Calculated properties

hexagonal La6Mg2Cu (space group P-62m) / a learned potential, which relaxed it where DFT didn't / volume, as a learned potential alone relaxes it 31.29 Å³ per atom / formation energy, as a learned potential alone relaxes it -0.050 eV per atom / energy above rivals, as a learned potential alone relaxes it 42 meV per atom
trigonal CaMgCd4Sb4 (space group P-3m1) / r2SCAN+rVV10 / volume 27 Å³ per atom
tetragonal KNaTiO3 (space group I4mm) / DFT (r2SCAN) / net moment 0.0 μB per atom
Ca3MgPd (space group Pm-3m) / DFT (r2SCAN) / mean absorption of a small sphere in water from 700 to 1350 nm 3.6 μm² per μm³ / mean absorption of a small sphere in water from 400 to 700 nm 66.9 μm² per μm³
SrHSeBr (space group C2/m) / the Bethe-Salpeter equation (on r2SCAN's bands) / total oscillator strength of the first bright exciton 0.11 per nm³ / height of the lowest singlet exciton above the lowest triplet 333.0 meV / best-polarised oscillator strength of the first bright exciton 0.3 per nm³ / binding energy of the lowest singlet exciton by the Bethe-Salpeter equation 1.220 eV / height of the first bright exciton above the lowest singlet 413 meV
KHgI (space group P4/nmm) / hybrid DFT (HSE06) / volume 58 Å³ per atom
gamma-gallium(II) selenide / r2SCAN with independent particles and vdW-DF-cx's gap, where absorption reaches 1 per μm / photon energy at which absorption reaches 1 per μm 1.53 eV
tetragonal NaAg5As (space group P4/nmm) / r2SCAN+rVV10 / highest plasma frequency of any direction 5.43 eV / difference between the highest and the lowest plasma frequency 2.99 eV
tetragonal NaBaP (space group P4/nmm) / DFT (r2SCAN) / electronic permittivity 7.65 / lowest optical vibration at Γ 69 cm⁻¹ / highest vibration at Γ, with the longitudinal shift 261 cm⁻¹ / mean frequency of the polar vibrations 120 cm⁻¹
triclinic RbInSi2S6 (space group P1) / r2SCAN+rVV10 / density 3.08 g/cm³ / energy above competing phases -26 meV/atom / cohesive energy 4.13 eV/atom
trigonal InGa3SeS3 (space group P3m1), gap: own, wavelength: 589, thickness: 500 / r2SCAN with independent particles and vdW-DF-cx's gap, where absorption reaches 1 per μm / photon energy at which absorption reaches 1 per μm 1.50 eV
hexagonal Rh3TlSn2 (space group P6/mmm) / isotropic Eliashberg theory in PBEsol / superconducting temperature by isotropic Eliashberg theory 0.0 K
hexagonal (H3O)PbI3 (space group P63) / DFT (r2SCAN) / density 4.24 g/cm³ / energy above competing phases 17 meV/atom / cohesive energy 2.75 eV/atom
triclinic KS2Cl7 (space group P-1) / DFT (r2SCAN) / volume 28 Å³ per atom
rhombohedral Hg3SbS4Cl (space group R3) / r2SCAN+rVV10 / calculated band gap 2.2 eV
TbTl7 (space group Fm-3m) / PBEsol, at 300 K with vibrations / volume at 300 K with vibrations by PBEsol 27.64 Å³ per atom
hexagonal BaPd3Zn2 (space group P6/mmm) / DFT (r2SCAN) / energy of formation -0.5 eV per atom
tetragonal Li2YAu4 (space group I4/mmm) / DFT (PBE) / net moment 0.0 μB per atom
orthorhombic LiInF4 (space group Pbcn) / r2SCAN+rVV10 / density 4.82 g/cm³ / cohesive energy 4.29 eV/atom
trigonal Ca2YOF5 (space group P3m1) / hybrid DFT (HSE06) / calculated least direct gap 7.58 eV
rhombohedral CoScO3 (space group R3c) / r2SCAN+rVV10 / calculated band gap 1.4 eV
hexagonal bromide of Millon's base (space group P63/mmc) / hybrid DFT (HSE06) / calculated band gap 2.1 eV
monoclinic PbNi(CN)4 (space group P2/c) / r2SCAN+rVV10 / energy of formation 0.3 eV per atom
rhombohedral barium cyanamide (space group R-3m) / DFT (r2SCAN) / density 3.60 g/cm³ / energy above competing phases 10 meV/atom / cohesive energy 5.74 eV/atom [expt.: BaCN2 (orthorhombic, Pn21a or Pnma): density 3.11 g/cm³ (single crystal, X-ray density, X-ray diffraction)]